Task: estimate the r2SCAN+rVV10//rev-vdW-DF2 result for the reaction Ni(iPr-dad)2(g) + 12 HCOOH(g) → Ni(s) + 4 HCN(g) + 24 CO(g) + 26 H2(g) (iPr-dad: 1,4-diisopropyl-1,4-diazabutadiene) (remark: this method missed its lab check, putting depositions too far uphill).
Answer: reaction energy (electronic) 43.11 eV, reaction free energy at 200 °C with each gas at 1 bar 8.85 eV, reaction free energy at 300 °C with each gas at 1 bar 3.13 eV and reaction free energy at 400 °C with each gas at 1 bar -2.62 eV